Computed values

With ωB97M(2)//PBE0-D3(BJ), we obtain for the gas-phase reaction Si(OH)(OtBu)3 + HF → SiF(OH)(OtBu)2 + tBuOH (remark: not checked against measurements) a 298 K reaction enthalpy of -34.3 kJ mol⁻¹.
With r²SCAN+rVV10, we obtain for gallium-doped AlN, hexagonal BN-like polymorph with planarity enforced, 16.7% cation-site doping (zero stress, one Al40Ga8N48 special quasirandom structure (SQS)) a unit-cell dimension a of 3.293 Å and a c lattice parameter of 4.221 Å.
Calculations on dimethylbis(methylcyclopentadienyl)hafnium adsorbed on amorphous SiO2 with 4.1 OH per nm² (1.45 nm² cell) with transition-state theory on optB88-vdW//r²SCAN+rVV10 (remark: not checked against measurements; one patch of a glass that a learned potential made; the slab has a lower form) yield an Arrhenius activation energy for molecular desorption (250 °C) of 1.18 eV, a decadic logarithm of the molecular desorption rate constant in s⁻¹ at 150 °C of 3.2, a decadic logarithm of the molecular desorption rate constant in s⁻¹ at 250 °C of 5.9, a decadic logarithm of the molecular desorption rate constant in s⁻¹ at 350 °C of 7.7 and a decadic logarithm of the molecular desorption rate constant in s⁻¹ at 450 °C of 9.0.
Calculations on MgAl2 (I4_1/amd, No. 141) ((101) surface orientation, in-plane transport direction orthogonal to [010], no grain boundaries, purely diffuse surface scattering) with r²SCAN + a Boltzmann size-effect model (remark: not checked against measurements; its bulk resistivity comes from a calculation that missed its lab check) yield an electrical resistivity as a 5 nm thin film at 295 K of 14.0 μΩ-cm, an electrical resistivity as a 10 nm thin film at 295 K of 10.4 μΩ-cm and an electrical resistivity as a 20 nm thin film at 295 K of 8.38 μΩ-cm.
With transition-state theory on rev-vdW-DF2//r²SCAN+rVV10, we obtain for the reaction SiMe2(NMe2)2 → SiMe2(NMe2)* + NMe2* (SiMe2(NMe2)2 = bis(dimethylamino)dimethylsilane) on Cu (111), bare (cell footprint 0.88 nm², gas pressure set to 10 Pa) (remark: this method missed its lab check on sticking probabilities; a lower path may exist; crowded by its periodic images; the product can fall back, so it assumes a further step that takes 1 s; with estimated vibrations) a log10 of the net rate per site in s⁻¹ at 150 °C, ignoring competing reactions of -14.0, a log10 of the net rate per site in s⁻¹ at 250 °C, ignoring competing reactions of -14.2, a log10 of the net rate per site in s⁻¹ at 350 °C, ignoring competing reactions of -14.3 and a log10 of the net rate per site in s⁻¹ at 450 °C, ignoring competing reactions of -14.4.
Calculations on the Ruddlesden-Popper form of Ca4Hf3O10 (SG P21/c, stress = 0, ideal RP axes a ≤ b) with r²SCAN+rVV10 (remark: the Ruddlesden-Popper cell can't hold tilts that may lower it) yield a length of lattice vector a of 3.997 Å, a b of 3.997 Å, a unit cell parameter c of 27.809 Å and a V_cell/Z of 221.98 Å³.
With r²SCAN-D4//ωB97X-D3(BJ), we obtain for gaseous [InCl3]2 (name: indium trichloride dimer) (remark: not checked against measurements) an ionisation energy (vertical) of 10.56 eV, an adiabatic ionisation potential (AIP) of 10.05 eV, an EA_v of 1.59 eV, an adiabatic EA of 2.87 eV and an anion VDE of 4.40 eV.
With r²SCAN on HSE06 geometries, we obtain for a silicon vacancy (V_Si) in HfSiO4 (I4_1/amd, No. 141) (spin-1/2 center with charge -1 and roughly C1 symmetry) an integrated spin density summed over all Hf sites of 0.00 electrons, an integrated spin density summed over all O sites of 1.00 electrons and an integrated spin density summed over all Si sites of 0.00 electrons.
Calculations on electron-impact ion-pair formation from gas-phase As(SiH3)2 producing As(SiH3)⁻ and SiH3⁺ with r²SCAN-D4//ωB97X-D3(BJ) (remark: not checked against measurements) yield an Eth (thermochemical, 0 K) of 9.33 eV.
With LAK on r²SCAN geometries, we obtain for an O atom (bonded to 1 In and 2 Zn; 3.45 Å from the defect) at an O vacancy (charge +2; the missing O was bonded to 1 In and 3 Zn; nearest metals Zn at 2.0 Å, Zn at 2.1 Å, In at 2.3 Å, Zn at 2.6 Å and In at 3.2 Å) in amorphous InGaZnO4 (remark: such values missed their lab check; a learned potential made the glass) an oxygen-17 quadrupolar coupling C_Q of -0.80 MHz.
With r²SCAN on PBEsol geometries, we obtain for amorphous Ti3Al (melt-quenched) (remark: a learned potential made the glass) a rough fraction of the site-projected N(EF) on Ti sites of 99 % and a rough fraction of the site-projected N(EF) on Al sites of 1 %.
Calculations on AlN(10-10), with one OH on each top Al and one H on each top N, after adsorbing 4.3 HCl per nm² (periodic surface cell, 0.93 nm² in area) with r²SCAN+rVV10 (remark: a rebuilt layer, which a real surface needn't reach; from a provisional projection; the starting surface has a lower form) yield an average N-Al back-bond ICOHP before surface modification (bonds that stay intact, surface N that receives 1 added H) of -5.66 eV and a bond-averaged ICOHP for intact back bonds from surface N with 1 added H to neighboring Al, after modification of -5.47 eV.
Calculations on the gas-phase reaction Ti(N(CH3)2)2Cl2 → Ti(CH3NCH2)Cl2 + HN(CH3)2 with optB88-vdW//PBE0-D3(BJ) (remark: not checked against measurements) yield a ΔHr(T = 298 K) of 226.0 kJ mol⁻¹.
With r²SCAN + dilute-defect thermodynamics with r²SCAN vibrations, we obtain for Ni on Al's site in NiAl (Pm-3m) (remark: not checked against measurements) a log10 of the equilibrium defect concentration per lattice site at 400 °C in the stoichiometric crystal of -5.7, a log10 of the equilibrium defect site fraction (per lattice site) at 400 °C, 0.2 at.% Al excess of -11.8 and a log10 of the equilibrium defect site fraction (per lattice site) at 400 °C, 0.2 at.% Ni excess of -2.7.
Calculations on a hydrogen interstitial defect (H_i) in rhombohedral Sb2Te3 (R-3m, No. 166) with r²SCAN+rVV10 with HSE06 band edges (remark: a lower state may be missing; this method missed its lab check) yield a highest stable charge state of 1 e and a q_min (lowest stable charge state) of -1 e.
Calculations on the H-transfer step from adsorbed CH2CC to the Ir(211) surface, CH2CC* → CHCC* + H* with rev-vdW-DF2 (remark: this method missed its lab check) yield an activation energy (Ea) relative to the adsorbed reactant state of 1.15 eV.